DFT results

formula	symmetry	system	functional	remark	result
perovskite-type Sc3BIn	-	-	PBEsol	-	bulk modulus 83 GPa
TiMo3S4Te4	P3m1, #156	+1% uniaxial strain along [11-20]	r²SCAN+D3(BJ)	-	mean transverse strain -0.258 %
CrAs2	P-6m2, #187	-	PBEsol	-	lowest optical phonon at the zone centre (negative if imaginary) 169.3 cm⁻¹
Na2NiPd2Se4	Fmmm, #69	-	PBEsol	-	highest zone-centre vibration of the computed cell 298.3 cm⁻¹; energy of mixing from Na2Pd3Se4 and Na2Ni3Se4 in the Fmmm structure -0.175 meV/atom
AgZn2InO4	I-42m, #121	-3% uniaxial strain along [110]	LDA	-	lowest optical phonon at the zone centre (negative if imaginary) 26.80 cm⁻¹
Ca2AsPS6	R3, #146	+1% biaxial strain in the (0001) plane	HSE06+BSE	-	binding energy of the lowest direct exciton 0.776 eV; refractive index at 589 nm with excitons 2.358
CsCaSbCl6	P312	-	PET-OMat-S (machine-learned potential)	-	lowest optical phonon at the zone centre (negative if imaginary) 31.06 cm⁻¹
Mo2CuB2	Immm	-	PBEsol	-	density of states within about 0.2 eV of the Fermi level 0.378 states/eV per atom; shear modulus (Hill average) 169.5 GPa; Young's modulus (Hill average) 427.0 GPa; Drude plasma energy (mean over directions) 4.671 eV; resistivity times mean free path, ρλ (mean over directions) 11.07 10⁻¹⁶ Ω m²; Poisson's ratio (Hill average) 0.260
TiZrV2Si2	I4mm	-	PBEsol	without LO-TO splitting	highest zone-center phonon frequency 400 cm⁻¹
Zr2TiV3O2	Imm2, #44	-	PBEsol	-	mean distance from V to its 2 nearest neighbours 2.036 Å
BaCu4Sb2	Cmmm, #65	-	MACE-MPA-0 (machine-learned potential)	without LO-TO splitting	highest zone-center phonon frequency 195 cm⁻¹
ordered ScTe0.5S0.5	R-3m, #166	-	SevenNet-l3i5 (machine-learned potential)	-	shear modulus (Hill average) 37.25 GPa; Young's modulus (Hill average) 96.26 GPa; elastic constant C11 128.3 GPa; elastic constant C12 47.09 GPa; elastic constant C13 55.85 GPa; elastic constant C33 120.0 GPa
Cs2SI4Br2	I4/mmm, #139	-	PBEsol	doubtful	mean electronic relative permittivity 7.341; long-wavelength refractive index (mean over directions) 2.709
SiSe2	Ibam, #72	at 6 GPa	rVV10	-	lowest optical phonon at the zone centre (negative if imaginary) 93.25 cm⁻¹
marcasite-type RuTe2	-	-	GLLB-SC	-	calculated smallest direct gap 1.504 eV
SrN3Br	P21/m, #11	on the lattice of SrN3Cl	PBEsol	without LO-TO splitting	highest zone-center phonon frequency 2164 cm⁻¹